compound & space group & system & theory & remark & top optical phonon [cm⁻¹] \\
\hline
Ga5N3As2 & R3m & +1% biaxial strain in the (10-10) plane & CHGNet 0.3.0 (machine-learned potential) & without LO-TO splitting & 514 \\
Sn2Pb2S2TeSe & Pm & -1.2% uniaxial strain along [100] & r²SCAN+rVV10 & without LO-TO splitting & 267 \\
BaHfBi2 intermetallic & R-3m & - & HSE06 & without LO-TO splitting & 127 \\
CuPN2 & I-42d & - & r2SCAN & without LO-TO splitting & 1027 \\
CaInVF6 (calcium indium vanadium fluoride) & P312 & -1.5% uniaxial strain along [0001] & PET-OMat-S (machine-learned potential) & without LO-TO splitting & 472 \\
Sc2GaAlN4 (scandium gallium aluminum nitride) & P4/mmm & - & PBEsol & without LO-TO splitting & 723 \\
VPtSSe3 & Pm & - & r²SCAN+D3(BJ) & without LO-TO splitting & 432 \\
CdBe7S5Se3 & P3m1 & - & r2SCAN & without LO-TO splitting & 637 \\
L12 TiPt3 & Pm-3m & at 4 GPa & HSE06 & without LO-TO splitting & 180 \\
InGaB2As4 & Amm2 & - & HSE06 & without LO-TO splitting & 615 \\
ilmenite-type zinc metatitanate & - & - & PBEsol & without LO-TO splitting & 688 \\
CaHg intermetallic & Cmcm & - & PBEsol & without LO-TO splitting & 167 \\